{"formula": "product adduct in the gas-phase ligand-exchange reaction of MoI4 with Al(CH3)3 to give Mo(CH3)I3 and Al(CH3)2I", "case": "spin triplet", "xc": "ωB97M-V//ωB97X-D3(BJ)", "remark": "not checked against measurements", "enthalpy relative to the separated reactants at 298 K [kJ mol⁻¹]": -109.0}
{"formula": "an intermediate of the gas-phase reaction SiCl(CH3)3 + Si(NH2)(OSiH3)3 → Si(CH3)3(NHSi(OSiH3)3) + HCl", "case": "singlet, whose only reacting bonds are the old H-N and the new Si-N; second reactant: a molecular model of an amino group on oxide; surface modeled: silicon oxynitride", "xc": "PBE0-D3(BJ)//ωB97X-D3(BJ)", "remark": "not checked against measurements", "enthalpy relative to the separated reactants at 298 K [kJ mol⁻¹]": 10.4}
{"formula": "reactant complex of the gas-phase abstraction Pt(MeCp)(CH3)3 + Cl → Pt(MeCp)(CH2)(CH3)2 + HCl", "case": "in the doublet electronic state", "xc": "PBE0-D3(BJ)//ωB97X-D3(BJ)", "remark": "not checked against measurements", "enthalpy relative to the separated reactants at 298 K [kJ mol⁻¹]": -130.7}
{"formula": "reactant complex of the gas-phase insertion WH2Cp2 + SiCl2 → WH(SiHCl2)Cp2", "case": "singlet spin state", "xc": "PBE0-D3(BJ)//ωB97X-D3(BJ)", "remark": "not checked against measurements", "enthalpy relative to the separated reactants at 298 K [kJ mol⁻¹]": -81.5}
{"formula": "reactant complex of the gas-phase protolysis Cu(Me-amd) + N2H4 → Cu(NH2NH) + HMe-amd", "case": "singlet; HMe-amd: N,N'-dimethylacetamidine, Me-amd: N,N'-dimethylacetamidinate", "xc": "ωB97M-V//ωB97X-D3(BJ)", "remark": "not checked against measurements", "enthalpy relative to the separated reactants at 298 K [kJ mol⁻¹]": -128.7}
{"formula": "pre-reactive complex for MoOF4 + cyclo-(OSiH2OSiH2OSiH2OSiH2) → MoO(OSiH2OSiH2OSiH2OSiH2F)F3 (gas phase)", "case": "singlet; second reactant: a molecular model of a siloxane ring of four Si; surface modeled: silica", "xc": "r2SCAN-D4//ωB97X-D3(BJ)", "remark": "not checked against measurements", "enthalpy relative to the separated reactants at 298 K [kJ mol⁻¹]": -51.2}
{"formula": "the reactant complex of the gas-phase insertion CuCl + SiCl2 → Cu(SiCl3)", "case": "singlet", "xc": "PW6B95-D3(BJ)//ωB97X-D3(BJ)", "remark": "not checked against measurements", "enthalpy relative to the separated reactants at 298 K [kJ mol⁻¹]": -145.9}
{"formula": "product complex for the gas-phase abstraction reaction WOF4 + H → WOF3 + HF", "case": "in the doublet electronic state", "xc": "r2SCAN-D4//ωB97X-D3(BJ)", "remark": "not checked against measurements; strong spin-orbit coupling is left out", "enthalpy relative to the separated reactants at 298 K [kJ mol⁻¹]": -41.0}
{"formula": "reactant complex of the gas-phase ligand exchange Si(CH3)3(N(CH3)2) + AlCl3 → SiCl(CH3)3 + Al(N(CH3)2)Cl2", "case": "singlet spin state", "xc": "r2SCAN-D4//ωB97X-D3(BJ)", "remark": "not checked against measurements", "enthalpy relative to the separated reactants at 298 K [kJ mol⁻¹]": -165.5}
{"formula": "intermediate of the gas-phase reaction WCl5 + Si(OCH3)(OSiH3)3 → W(OSi(OSiH3)3)Cl4 + CH3Cl", "case": "doublet, whose only reacting bonds are the old W-Cl and the new W-O; second reactant: a molecular model of a methoxy group; surface modeled: silica", "xc": "r2SCAN-D4//ωB97X-D3(BJ)", "remark": "not checked against measurements; strong spin-orbit coupling is left out", "enthalpy relative to the separated reactants at 298 K [kJ mol⁻¹]": 10.2}
{"formula": "reactant complex of the gas-phase reaction Ru(dmbd)(CO)2 + SiH3NHSiH3 → RuH(N(SiH3)2)(dmbd)(CO)2", "case": "singlet; second reactant: a molecular model of an imide bridge; surface modeled: silicon nitride; dmbd: 2,3-dimethylbutadiene", "xc": "ωB97M-V//ωB97X-D3(BJ)", "remark": "not checked against measurements", "enthalpy relative to the separated reactants at 298 K [kJ mol⁻¹]": -116.7}
{"formula": "pre-reactive complex for HfI4 + cyclo-(OSiH2OSiH2OSiH2OSiH2) → Hf(OSiH2OSiH2OSiH2OSiH2I)I3 (gas phase)", "case": "singlet; second reactant: a molecular model of a siloxane ring of four Si; surface modeled: silica", "xc": "r2SCAN-D4//ωB97X-D3(BJ)", "remark": "not checked against measurements", "enthalpy relative to the separated reactants at 298 K [kJ mol⁻¹]": -18.4}